Simulation summary

compound & symmetry & case & method & computed band gap [eV] \\
\hline
Ta3W2GeC4 & P-6m2 & no spin & r2SCAN & 0.00 \\